Computed values

glassy N0.5714Si0.4286, Os atom occupying a Si site (Os_{Si})
functional: hybrid DFT (HSE06)
remark: this method missed its lab check in oxides; a learned potential made the glass; often inside a band
σ of the vertical level E − EV over sites, q = -1 → -2: 0.54 eV

amorphous Al3O3N, interstitial Cu
functional: hybrid DFT (HSE06)
remark: this method missed its lab check in oxides; a learned potential made the glass
σ of the vertical level E − EV over sites, q = +2 → +1: 0.28 eV
σ of the vertical level E − EV over sites, q = 0 → +1: 0.61 eV
σ of the vertical level E − EV over sites, q = 0 → -1: 0.36 eV
σ of the vertical level E − EV over sites, q = -1 → 0: 0.50 eV

glassy Ti0.3333O0.6667, interstitial C atom (C_{i})
functional: hybrid DFT (HSE06)
remark: this method missed its lab check; a learned potential made the glass; only 2 of 6 sites gave a value
σ of the vertical level E − EV over sites, q = -2 → -1: 0.35 eV

amorphous HfAl2O5, Cu on Hf's site
functional: hybrid DFT (HSE06)
remark: this method missed its lab check; a learned potential made the glass
σ of the vertical level E − EV over sites, q = 0 → -1: 0.40 eV

glassy Si0.3333O0.6667, I atom occupying an O site (I_{O})
functional: hybrid DFT (HSE06)
remark: this method missed its lab check; a learned potential made the glass; HSE06 spreads holes too much in silica
σ of the vertical level E − EV over sites, q = +1 → 0: 0.12 eV
σ of the vertical level E − EV over sites, q = -1 → 0: 0.23 eV

glassy Hf0.1667Si0.1667O0.6667, Cr atom occupying a Si site (Cr_{Si})
functional: hybrid DFT (HSE06)
remark: this method missed its lab check; a learned potential made the glass
σ of the vertical level E − EV over sites, q = +2 → +1: 0.49 eV

glassy Te0.3333O0.6667, interstitial C atom (C_{i})
functional: hybrid DFT (HSE06)
remark: this method missed its lab check; a learned potential made the glass; only 2 of 6 sites gave a value
σ of the vertical level E − EV over sites, q = 0 → +1: 0.03 eV

glassy Sr0.2Ti0.2O0.6, interstitial C atom (C_{i})
functional: hybrid DFT (HSE06)
remark: this method missed its lab check; a learned potential made the glass
σ of the vertical level E − EV over sites, q = -4 → -3: 0.25 eV

glassy Ta0.2857O0.7143, interstitial Co atom (Co_{i})
functional: hybrid DFT (HSE06)
remark: this method missed its lab check; a learned potential made the glass
σ of the vertical level E − EV over sites, q = +3 → +2: 0.18 eV
σ of the vertical level E − EV over sites, q = +1 → +2: 0.30 eV